Computed values

Task: estimate the transition-state theory on RPBE//r2SCAN+rVV10 result for the etch step (*O)2(*S)SiF + HCl(g) → (*O)2SiClF + *SH (HCl breaking the Si-S back bond; S in place of one of the site's O neighbours) on α-cristobalite SiO2(101) surface with 4.9 single silanols/nm² (in-plane cell area of 1.63 nm²) (remark: r2SCAN+rVV10 missed its lab check on barriers).
Answer: log10 of the forward rate per vacant site (s⁻¹) from the gas at a reactant partial pressure of 1 Torr and 25 °C -20.5, log10 of the forward rate per vacant site (s⁻¹) from the gas at a reactant partial pressure of 1 Torr and 250 °C -10.6 and log10 of the forward rate per vacant site (s⁻¹) from the gas at a reactant partial pressure of 1 Torr and 600 °C -5.2

Task: estimate the transition-state theory on r2SCAN+rVV10 result for the reaction Si3H8(g) → Si2H5* + SiH3* (dissociative adsorption) at two neighbouring rebonded atoms at a step's foot (bare Si and bare Si) on otherwise H-covered Si(001)-2×1 with rebonded SB steps (4.73 nm² cell) (remark: this method missed its lab check on barriers; a barrierless path may exist).
Answer: log10 of the rate in s⁻¹ per unoccupied site for gas-phase reactant at 1 Torr crossing the barrier at 400 °C 2.7, log10 of the rate in s⁻¹ per unoccupied site for gas-phase reactant at 1 Torr crossing the barrier at 600 °C 2.3, log10 of the rate in s⁻¹ per unoccupied site for gas-phase reactant at 1 Torr crossing the barrier at 800 °C 2.2, log10 of the rate in s⁻¹ per unoccupied site for gas-phase reactant at 1 Torr crossing the barrier at 1000 °C 2.1, log10[k(400 °C)/s⁻¹], starting from the adsorbed state 10.4 and log10[k(600 °C)/s⁻¹], starting from the adsorbed state 10.8